First-principles data

According to PBEsol, Pt substituting for Ir in A15 Ti3Ir (space group Pm-3n) (1 in 8) has an electronic DOS in a window of about ±0.4 eV centered on the Fermi energy of 1.254 states/eV per atom.
According to PBEsol, Ge2Bi2Se5 (space group Cm) has a volume per atom of 26.8 Å3/atom.
At the PBE level, the point defect P_O (site 3 of 3) in TiSi₂O₆ (space group No. 5) (4.17% P substitution) shows an a-axis lattice constant of 9.651 angstrom, a b of 5.062 angstrom, a c-axis lattice parameter of 5.848 angstrom, a mean distance between the dopant and its 2 nearest neighbours of 2.318 angstrom and a ΔV/V (per-atom volumes) of 3.115 %.
At the optB88-vdW level, CaCdO₂ (space group No. 123) (ε_biaxial = +3.6%, strain plane (001)) shows a theoretical ε(lowest unoccupied) − ε(highest occupied) of 0.176 eV.